TaCrN [P31m, no. 157], substitutional C impurity at the N site (site 2 of 2), 1 in 9 by HSE06 → substitutional energy 0.79 eV
CsC$_{2}$O$_{2}$ [C2/m, no. 12], substitutional B impurity at the C site, 1 in 16 by HSE06 (remark: doubtful: it relaxed to a cell whose proportions differ from the given one's by over 8%) → substitutional energy -0.16 eV
2H-TaSe$_{2}$ [P6$_{3}$/mmc, no. 194], substitutional Gd impurity at the Ta site, 1 in 8 by r²SCAN+D3(BJ) → substitutional energy -0.73 eV
Ga4N2PAs [Pm], Zn substituting for Ga (site 1 of 4), 1 in 16 by HSE06 (remark: doubtful: it includes the strain energy of another functional's geometry) → substitutional energy 0.62 eV
Sn$_{3}$Si$_{5}$C$_{6}$Ge$_{2}$ [P1, no. 1], substitutional Sb impurity at the Si site (site 5 of 5), 1 in 10 by r2SCAN (remark: doubtful: the cells may differ in a second way, such as a distortion that only some of them made, so their differences needn't come from the stated change) → substitutional energy 1.08 eV
ScBr$_{2}$I [C2/m, no. 12], substitutional Y impurity at the Sc site, 1 in 8 by TM (remark: doubtful: it includes the strain energy of another functional's geometry) → substitutional energy -0.62 eV
Sc$_{2}$MoGa$_{5}$ [I4mm, no. 107], substitutional Y impurity at the Sc site, 1 in 8 by r2SCAN → substitutional energy 0.26 eV
Pd$_{3}$InSn$_{2}$ [C2/m, no. 12], substitutional Zn impurity at the In site, 1 in 6 by SevenNet-0 (machine-learned potential) → substitutional energy 0.31 eV